Q: What does r²SCAN+D3(BJ) give for the (100) surface of IrAl3 (P42/mnm) (6.5 Å film)?
A: The work function is 4.45 eV.

Q: What does SOGGA give for a (100)-oriented surface of O₄SbTl (Cmmm, #65) (10.3 Å thick layer)?
A: The calculated band gap E_g is 0.00 eV.

Task: estimate the MACE-MPA-0 (machine-learned potential) result for CrTa₂ (I4/mmm, #139).
Answer: Hill-averaged shear modulus G_H 86.67 GPa, VRH Young's modulus 232.6 GPa, c11 407.4 GPa, c12 178.8 GPa, c13 165.8 GPa and c33 370.7 GPa

Task: estimate the PBEsol result for a (112̄0)-oriented surface of F₆ReZn (R3̄, #148) (12.9 Å thick layer).
Answer: ionisation energy 5.64 eV

Task: estimate the TASK result for a (100)-oriented surface of LiO₂ (Pbca, #61) (7.7 Å thick layer).
Answer: work function 5.44 eV

Q: What does PBEsol give for the (010) surface of Zn3Se2Te (Cc) (12.3 Å film)?
A: The ionisation energy is 5.45 eV.

Q: What does r²SCAN give for C at the N position (site 6 of 8) in N₂ScY (Pmm2, #25) (1/16 substitution)?
A: The a-axis lattice constant is 4.738 Å, the cell length b is 4.709 Å, the cell parameter along the c axis is 9.479 Å, the average nearest-neighbor distance at the 6-coordinate dopant site is 2.383 Å and the change in average atomic volume is 0.708 %.

Q: What does LDA give for SrMgCu2Si2 (P-3m1)?
A: The density of states N(E) averaged over approximately E_F ± 0.4 eV is 0.405 states/eV per atom.

Q: What does HSE12 give for a (001)-oriented surface of Mo₅Nb₆Rh (Immm, #71) (20.3 Å thick layer)?
A: The work function is 4.64 eV.

Task: estimate the r²SCAN result for Au substituting for Ag in Ag3Sn (Pm-3m) (1 in 24).
Answer: a-axis lattice constant 4.227 Å, average nearest-neighbor distance at the 12-coordinate dopant site 2.989 Å and change in average atomic volume 0.019 %

Q: What does PBEsol give for a (101)-oriented surface of AgBa₄In (P4/mmm, #123) (7.9 Å thick layer)?
A: The density of states N(E) averaged over approximately E_F ± 0.2 eV is 1.068 states/eV per atom.

Task: estimate the PBEsol result for Bi substituting for Hf in ScHfN2 (P4/mmm) (1 in 8).
Answer: energy of substitution 7.41 eV

Task: estimate the PBEsol result for a (112̄0)-oriented surface of BiIn₂NiPd (P3m1, #156) (8.9 Å thick layer).
Answer: work function 4.33 eV

Task: estimate the r²SCAN+D4 result for a 2D sheet of Bi₂Sb₄SeTe₈ (C2/m, #12) (1 layer thick).
Answer: electron affinity 4.29 eV

Q: What does r²SCAN give for Ag₂Na₂Se₄Th (C2/m, #12)?
A: The electron band mass is 0.32 mₑ.

Q: What does SCAN+rVV10 give for a (001) slab of RbSe₂Ti (approximately 8 Å thick, indexed in the unit cell of the ordered structure)?
A: The ionisation energy is 4.32 eV.

Q: What does LDA give for Au at the Mo position in D019 Co₃Mo (1/6 substitution) (remark: doubtful: it includes the strain energy of another functional's geometry)?
A: The energy of substitution is 2.49 eV.

Q: What does PBEsol give for Mg₂SiSnSr (I4mm, #107)?
A: The lowest optical-branch frequency at the BZ center (negative for an imaginary mode) is 72.71 cm^-1.

Task: estimate the HSE12 result for N at the O position (3-fold site) in BiLuO₄ (C2/c, #15) (1/16 substitution).
Answer: calculated energy gap between occupied and unoccupied states 2.276 eV, total spin moment m_s of the cell 1 μB and highest spin moment of any atom 0.771 μB

Q: What does r²SCAN give for the (100) surface of Pt4Cu3Sn (I4/mmm) (4.0 Å film)?
A: The specific surface energy is 1.75 J/m².

Task: estimate the r²SCAN result for ordered PbSe₀.₂₅Te₀.₇₅ (Cmmm, #65).
Answer: a-axis lattice constant 9.119 Å, cell length b 12.90 Å, cell parameter along the c axis 4.561 Å, ρ_calc 7.991 g/cm3, average distance from each atom to its closest neighbor 3.188 Å and Te–neighbour distance averaged over the 6 closest atoms 3.249 Å

Q: What does r²SCAN+D3(BJ)-ATM give for Bi at the Cd position in CdCu₂S₂Se₂Si (C2, #5) (1/4 substitution) (remark: doubtful: it includes the strain energy of another functional's geometry)?
A: The energy of substitution is 2.32 eV.

Q: What does r²SCAN give for P at the Sb position in Fr₂RbSb (P6₃/mmc, #194) (1/8 substitution)?
A: The a-axis lattice constant is 6.423 Å, the cell parameter along the c axis is 12.21 Å, the average nearest-neighbor distance at the 11-coordinate dopant site is 3.979 Å and the change in average atomic volume is -1.981 %.

Task: estimate the PBEsol result for Br₆K₃La (R3̄, #148).
Answer: formation enthalpy -1.97 eV/atom